Simulation summary

According to r²SCAN, Sc₂AuTl intermetallic (P4/mmm, tetragonal) has a calculated energy band gap of 0.00 eV.

At the PBEsol level, MnN (manganese mononitride) (I4/mmm, tetragonal) ((001) in-plane biaxial strain of +1%) shows a calculated energy band gap of 0.00 eV.